Computed values

a free-standing (001) film of 6 cation layers cut from tetragonal (P42/nmc) HfO2, indexed on a 3.6 × 3.6 × 5.2 Å cell, with 3 H2O taken up on each face per 25 Å² cell / r2SCAN+rVV10 (remark: not checked against measurements; the film left that phase as it relaxed, and what it became depends on the search; some molecules are loosely bound and turn easily; sensitive to the arrangement of H) / mean Bader charge of H2O bound to no cations (at the face with the higher vacuum level) 0.00 e